Calculated properties

Compound  System  Functional  Remark  Quadrupole coupling C_Q of ¹⁷O [MHz]  Field-gradient asymmetry η
amorphous InGaZnO4  O atom (bonded to 2 In and 2 Zn at 1.95 to 2.28 Å), defect-free, quenched sample 2  r²SCAN  such values missed their lab check; a learned potential made the glass  -2.77  0.72